First-principles data

compound, case, method, remark, charge-state +1 formation energy (EF at the VB maximum) [eV], charge-state 0 formation energy (EF at the VB maximum) [eV]
niningerite (magnesium sulphide), "dysprosium substitutional on magnesium, in the growth regime where the defect forms most readily", r2SCAN with HSE06 band edges, further charges may be stable, -2.46, 1.12